{"formula": "a-In–Ga–Zn–O with cation ratio In:Ga:Zn = 1:1:2", "case": "nearest metal to an H on metal at an O vacancy holding two H (charge 0)", "xc": "LAK on r²SCAN geometries", "remark": "such values missed their lab check; a learned potential made the glass; some sites include a lasting rearrangement of the glass", "average magnitude of C_Q(⁶⁷Zn) over 7 such Zn sites [MHz]": 19.9, "min abs(C_Q) of ⁶⁷Zn over 7 sites where the atom is Zn [MHz]": 13.1, "⁶⁷Zn NMR quadrupolar coupling magnitude abs(C_Q), highest of 7 Zn sites [MHz]": 34.0, "⁶⁷Zn C_Q magnitude std. dev. (1σ, 7 Zn sites) [MHz]": 7.5}